At the r²SCAN+rVV10 and r²SCAN level, AgAlSiSe4 (space group I-4) shows a strongest infrared line of 347 cm-1, a strongest infrared line's intensity of 760 km/mol, a total infrared intensity of 2054 km/mol and a highest polar longitudinal frequency of 447 cm-1.